| Crystal | System | Method | Remark | Result |
|---|---|---|---|---|
| amorphous Ga2O3 | Ca on Ga's site, mean over sites | HSE06 | this method failed its lab check; a learned potential made the glass | (0/−) acceptor level above the valence band 1.08 eV; (0/−) acceptor level below the conduction band 2.67 eV |
| amorphous Si29Sn29In26Zn16 oxide | - | r²SCAN+rVV10 | a learned potential made the glass | harmonic vibrational heat capacity per unit mass at 100 K 0.186 kJ/(kg K); harmonic vibrational heat capacity per unit mass at 150 K 0.274 kJ/(kg K); harmonic vibrational heat capacity per unit mass at 200 K 0.343 kJ/(kg K); harmonic vibrational heat capacity per unit mass at 250 K 0.397 kJ/(kg K); harmonic vibrational heat capacity per unit mass at room temperature 0.438 kJ/(kg K); harmonic vibrational heat capacity per unit mass at 400 K 0.495 kJ/(kg K) |
| melt-quenched amorphous O0.4545Si0.3636N0.1818 | W(Si) | HSE06 | this method failed its lab check in oxides; a learned potential made the glass; HSE06 spreads holes too much in silica | standard deviation over sites of the +2/+1 transition level above the valence band edge 0.58 eV; standard deviation over sites of the +1/0 transition level above the valence band edge 0.50 eV; standard deviation over sites of the 0/-1 transition level above the valence band edge 0.60 eV |
| amorphous As22Ge5Se51S22 | - | r²SCAN with HSE06's shift | a learned potential made the glass | refractive index n at λ = 1550 nm 2.546 |
| In–Ga–Si–O glass (27.8 at.% In, 7.5 at.% Ga, 3.9 at.% Si and 60.8 at.% O) | - | r²SCAN+rVV10 | a learned potential made the glass; this method failed its lab check; its conductivities tend to be low | k_AF (T = 300 K) 0.732 W/m-K; thermal diffusivity at room temperature 0.297 mm²/s |
| amorphous Fe68B23Nb9 | - | r²SCAN | a learned potential made the glass; this method failed its lab check | vibrational thermal conductivity at room temperature 0.83 W/m-K |
| melt-quenched amorphous B–C–N–H (49 at.% B, 24 at.% C, 10 at.% N and 17 at.% H, mass density 2.634 g cm⁻³) | - | r²SCAN with HSE06's shift | a learned potential made the glass; this method failed a lab check: refractive index | refractive index n at λ = 633 nm 2.854 |
| melt-quenched amorphous SiYAlOxNy (Si:Y:Al = 72:21:7, O:N = 50:50) | - | r²SCAN+rVV10 | a learned potential made the glass; this method failed its lab check; its conductivities tend to be low | Allen-Feldman thermal conductivity at 600 K 1.21 W/m-K |
| melt-quenched amorphous Ti0.76Zn0.17Ta0.07O1.865 | - | r²SCAN+rVV10 | a learned potential made the glass | harmonic vibrational heat capacity per unit mass at 500 K 0.703 kJ/(kg K); harmonic vibrational heat capacity per unit mass at 600 K 0.729 kJ/(kg K) |
| melt-quenched amorphous Ge14Sb33Se53 | - | r²SCAN+rVV10 | a learned potential made the glass; this method failed its lab check; its conductivities tend to be low | Allen-Feldman thermal conductivity at 100 K 0.145 W/m-K; Allen-Feldman thermal conductivity at 150 K 0.153 W/m-K; Allen-Feldman thermal conductivity at 200 K 0.156 W/m-K; Allen-Feldman thermal conductivity at 250 K 0.158 W/m-K; Allen-Feldman thermal conductivity at 400 K 0.160 W/m-K; Allen-Feldman thermal conductivity at 500 K 0.160 W/m-K |
| melt-quenched amorphous Hf0.6Ti0.26Zr0.14O2 | - | r²SCAN with HSE06's shift | a learned potential made the glass | calculated Tauc gap 4.411 eV; refractive index n at λ = 633 nm 2.153 |
| amorphous Si2N2O | Br on O's site, mean over sites | HSE06 | this method failed its lab check in oxides; a learned potential made the glass | effective Hubbard correlation energy U of the defect in the 0 charge state -0.45 eV |